First-principles data

TiWO5 (Pmc2_1) by rev-vdW-DF2 -> formation energy from the elements -2.5 eV atom⁻¹
GaAlSb2 (P3m1), -0.5% biaxial strain in the (10-10) plane by DFT-PBEsol -> volume 29 Å3/atom
B27-TiB, +2% biaxial strain in the (001) plane by DFT-r2SCAN -> N(E) within ~0.2 eV of E_F 0.464 states/eV per atom
Ir by vdW-DF-cx -> C44 280.3 GPa [observed: C44 = 256 GPa (single crystal, 300 K)]